Calculated properties

At the LAK on r2SCAN geometries level, a Ga atom (bonded to 5 O; 3.87 Å from the defect) at an O vacancy (charge 0; the missing O was bonded to 3 Ga; nearest metals Ga at 1.4 Å, Ga at 1.5 Å, Ga at 2.8 Å, Ga at 3.2 Å and Ga at 3.3 Å) in Ga2O3 in the amorphous state (remark: such values missed their lab check; a learned potential made the glass) shows a quadrupole coupling C_Q of ⁷¹Ga of 10.9 MHz. At the LAK on r2SCAN geometries level, a Ga atom (with a share of the trapped electrons; neighbours O at 1.82, 1.88 and 1.90 Å; nearest metal In at 2.58 Å; 1.65 Å from the defect) at an O vacancy with one H 3.6 Å away (charge -1; as H on metal; the missing O was bonded to 1 In and 2 Ga; the metals nearest to the vacant site are In at 1.5 Å, Ga at 1.7 Å, In at 2.5 Å, Ga at 3.0 Å and Ga at 3.3 Å) in amorphous oxide of In and Ga in the atomic ratio 1:2 (remark: such values missed their lab check; a learned potential made the glass; metals trap two of the electrons, and in HSE06 such forms are almost never as stable as charge +1) shows a quadrupole coupling C_Q of ⁷¹Ga of -23.7 MHz and a field-gradient asymmetry η of 0.28. At the LAK on r2SCAN geometries level, a Ga atom (bonded to 4 O; 3.61 Å from the defect) at an O vacancy with one H 3.4 Å away (charge +1; as H on metal; the missing O was bonded to 2 Ga and 1 Zn; the metals nearest to the vacant site are Ga at 1.7 Å, Ga at 2.0 Å, Zn at 2.1 Å, Ga at 3.3 Å and Zn at 3.4 Å) in amorphous oxide of Ga and Zn in the atomic ratio 2:1 (remark: such values missed their lab check; a learned potential made the glass; the sign means little, as η is near 1) shows a quadrupole coupling C_Q of ⁷¹Ga of 9.5 MHz. At the r2SCAN level, a Ga atom (neighbours O at 1.89, 1.93, 2.02 and 2.05 Å; H at 1.56 Å; nearest metal Ga at 3.01 Å; 1.56 Å from the defect) at interstitial H (charge -1; as H on metal; nearest metals Ga at 1.6 Å, Zn at 2.7 Å, Ga at 3.1 Å, Ga at 3.2 Å and Zn at 3.3 Å) in amorphous In-Ga-Zn-O (In:Ga:Zn = 1:4:1) (remark: such values missed their lab check; a learned potential made the glass; usually not the lowest form at this charge) shows a quadrupole coupling C_Q of ⁷¹Ga of -31.6 MHz and a field-gradient asymmetry η of 0.17. According to r2SCAN, a Ga atom (bonded to 5 O; 3.60 Å from the defect) at an O vacancy with one H 2.2 Å away (charge -1; as H on metal; the missing O was bonded to 3 Ga; the metals nearest to the vacant site are Ga at 1.5 Å, Ga at 1.6 Å, Ga at 2.2 Å, In at 3.2 Å and Ga at 3.4 Å) in amorphous oxide of In and Ga in the atomic ratio 1:5 (remark: such values missed their lab check; a learned potential made the glass; metals trap two of the electrons, and in HSE06 such forms are almost never as stable as charge +1; the sign means little, as η is near 1) has a quadrupole coupling C_Q of ⁷¹Ga of -12.3 MHz and a field-gradient asymmetry η of 0.99. At the r2SCAN level, a Ga atom (bonded to 4 O; 3.93 Å from the defect) at interstitial H (charge -1; as a hydroxyl; nearest metals Ga at 2.4 Å, Ga at 2.5 Å, Ga at 2.5 Å, Ga at 2.7 Å and Ga at 2.9 Å) in amorphous oxide of Ga and Zn in the atomic ratio 5:1 (remark: such values missed their lab check; a learned potential made the glass; metals trap two of the electrons; includes a lasting rearrangement of the glass) shows a quadrupole coupling C_Q of ⁷¹Ga of -10.4 MHz and a field-gradient asymmetry η of 0.65. According to r2SCAN, a Ga atom (bonded to 4 O; 3.31 Å from the defect) at an O vacancy (charge 0; the missing O was bonded to 1 Ga and 3 Zn; nearest metals Zn at 1.6 Å, Zn at 1.6 Å, Zn at 1.9 Å, Ga at 2.2 Å and Ga at 3.2 Å) in amorphous Ga-Zn oxide (Ga:Zn = 1:1) (remark: such values missed their lab check; a learned potential made the glass) has a quadrupole coupling C_Q of ⁷¹Ga of -7.2 MHz and a field-gradient asymmetry η of 0.44.